First-principles data

Q: What does DFT (PBEsol) give for SrMgS2 (#123)?
A: The calculated lowest direct bandgap is 1.611 eV.

Q: What does MACE-MPA-0 (machine-learned potential) give for Ti4AlC2S (#187)?
A: The elastic stiffness constant C44 is 111.2 GPa, the ν (Hill average) is 0.219, the longitudinal sound velocity vl (polycrystalline) is 8.336 km s⁻¹, the shear sound speed (polycrystalline) is 5.001 km s⁻¹ and the ΘD (elastic) is 697.3 K.